Simulation summary

- GaNi6Si (P4/mmm): PET-OMat-S (machine-learned potential) average volume per atom 11.1 Å^3/atom
- ordered Cs1.5Rb0.5O (R-3m): PBEsol average volume per atom 33.2 Å^3/atom
- C2NbPTa2 (Pm): WC average volume per atom 13.7 Å^3/atom
- AlAsGaIn2Sb3 (Cm): PET-OMAD-S (machine-learned potential) average volume per atom 30.0 Å^3/atom